DFT results

Q: What does r²SCAN+rVV10 give for orthorhombic ZnSiN2(010) with a fluorite-type NiSi2(110) overlayer?
A: The shortest film–substrate distance is 1.78 Å and the interface dipole (ID) is 0.22 eV.

Task: estimate the r²SCAN+rVV10 result for R32 Ni3S2(10-11) on Fm-3m CaSe(100).
Answer: shortest film–substrate distance 2.46 Å and interface dipole (ID) 1.20 eV

Task: estimate the r²SCAN+rVV10 result for cubic ZrO2(111) with a trigonal BiPO4(10-10) overlayer.
Answer: shortest film–substrate distance 2.04 Å

Task: estimate the r²SCAN+rVV10 result for tetragonal AgGaS2(110) with a bcc Mo(110) overlayer.
Answer: shortest film–substrate distance 2.41 Å and interface dipole (ID) 0.24 eV